Q: What does r²SCAN give for Co3Rh5 in Cmmm?
A: The average Bader volume per Co atom is 10.4 Å3 and the average Bader volume per Rh atom is 14.6 Å3.

Task: estimate the r²SCAN result for Ca2Pd3Ge4Si in P-4m2.
Answer: average Bader volume per Ca atom 13.6 Å3, average Bader volume per Pd atom 21.3 Å3, average Bader volume per Ge atom 19.0 Å3 and average Bader volume per Si atom 18.1 Å3

Task: estimate the r²SCAN result for CaCu2 in P6/mmm.
Answer: average Bader volume per Ca atom 14.1 Å3 and average Bader volume per Cu atom 21.9 Å3

Task: estimate the r²SCAN result for Ti2PdPtGe2 in Pm.
Answer: average Bader volume per Ti atom 10.5 Å3, average Bader volume per Pd atom 21.2 Å3, average Bader volume per Pt atom 24.3 Å3 and average Bader volume per Ge atom 18.9 Å3

Task: estimate the r²SCAN result for Y10Ga3As3 in P-62m.
Answer: average Bader volume per Y atom 18.9 Å3, average Bader volume per Ga atom 34.9 Å3 and average Bader volume per As atom 33.8 Å3

Task: estimate the r2SCAN+rVV10 result for BaP in C2/m.
Answer: average Bader volume per Ba atom 28.2 Å3 and average Bader volume per P atom 32.8 Å3

Q: What does r2SCAN+rVV10 give for HfNbTe4 in P-3m1?
A: The average Bader volume per Hf atom is 14.5 Å3, the average Bader volume per Nb atom is 16.0 Å3 and the average Bader volume per Te atom is 35.7 Å3.

Q: What does r2SCAN+rVV10 give for Cs2Li4BiAs in Pmm2?
A: The average Bader volume per Cs atom is 44.5 Å3, the average Bader volume per Li atom is 4.4 Å3, the average Bader volume per Bi atom is 70.1 Å3 and the average Bader volume per As atom is 60.6 Å3.

Task: estimate the r²SCAN result for Ni3RhB2 in C2/m.
Answer: average Bader volume per Ni atom 10.3 Å3, average Bader volume per Rh atom 15.3 Å3 and average Bader volume per B atom 7.0 Å3

Q: What does r²SCAN give for Ca2RhPd3Ga4 in P-4m2?
A: The average Bader volume per Ca atom is 13.9 Å3, the average Bader volume per Rh atom is 21.6 Å3, the average Bader volume per Pd atom is 23.3 Å3 and the average Bader volume per Ga atom is 16.5 Å3.

Q: What does r²SCAN give for Mo2Ir3B5 in Imm2?
A: The average Bader volume per Mo atom is 11.6 Å3, the average Bader volume per Ir atom is 16.3 Å3 and the average Bader volume per B atom is 6.8 Å3.

Task: estimate the r²SCAN result for NdRhSi3 in I4mm.
Answer: average Bader volume per Nd atom 18.7 Å3, average Bader volume per Rh atom 21.1 Å3 and average Bader volume per Si atom 16.0 Å3